First-principles data

At the r2SCAN meta-GGA level, Mg3N2 in R-3c shows a modulus of rigidity (G) of 86 GPa and a Young modulus of 208 GPa. According to r²SCAN+U, Ni3MgO4 in I4/mmm has a modulus of rigidity (G) of 115 GPa and a Young modulus of 291 GPa. At the DFT (PBEsol) level, B2 GaNi in Pm-3m shows a modulus of rigidity (G) of 49 GPa and a Young modulus of 135 GPa. At the r²SCAN+rVV10 level, Ga2InRu in P2_1/c shows a modulus of rigidity (G) of 66 GPa and a Young modulus of 165 GPa. According to r2SCAN meta-GGA, InAlP2 in I212121 has a modulus of rigidity (G) of 42 GPa and a Young modulus of 107 GPa. According to r2SCAN meta-GGA, Ti6AlMgN8 in Fm-3m has a modulus of rigidity (G) of 208 GPa and a Young modulus of 499 GPa. According to r²SCAN+rVV10, ThCe3SrBa2RaAs8 in C2/m has a modulus of rigidity (G) of 34 GPa and a Young modulus of 86 GPa. According to r²SCAN+U, Ni(NO3)2 in P21/c has a modulus of rigidity (G) of 27 GPa and a Young modulus of 66 GPa. According to r2SCAN meta-GGA, ordered Ga0.5Al0.5Sb in P-4m2 has a modulus of rigidity (G) of 33 GPa and a Young modulus of 83 GPa. According to r2SCAN meta-GGA, ordered W0.5Mo0.5C in P-6m2 has a modulus of rigidity (G) of 275 GPa and a Young modulus of 665 GPa. At the DFT (PBEsol) level, ReW in P4/nmm shows a modulus of rigidity (G) of 152 GPa and a Young modulus of 398 GPa. According to r2SCAN meta-GGA, Y2WN4 in Pnma has a modulus of rigidity (G) of 68 GPa and a Young modulus of 176 GPa.